{"formula": "In-Ga-Zn oxide (amorphous, 3:2:1 metal atomic ratio)", "case": "O atom (bonded to 2 In, 1 Ga and 1 Zn; 3.12 Å from the defect) at interstitial H (charge +1; as a hydroxyl; nearest metals In at 2.5 Å, In at 2.5 Å, In at 2.6 Å, In at 3.1 Å and Ga at 3.3 Å)", "xc": "LAK on r2SCAN geometries", "remark": "such values missed their lab check; a learned potential made the glass", "¹⁷O quadrupole coupling C_Q (eQV_zz/h) [MHz]": 1.87}
{"formula": "amorphous In2O3", "case": "O atom (bonded to 4 In; 3.75 Å from the defect) at interstitial H (charge +1; as a hydroxyl; nearest metals In at 2.5 Å, In at 2.6 Å, In at 2.7 Å, In at 2.8 Å and In at 2.9 Å)", "xc": "HSE06 on r2SCAN geometries", "remark": "such values missed their lab check; a learned potential made the glass", "¹⁷O quadrupole coupling C_Q (eQV_zz/h) [MHz]": 3.57}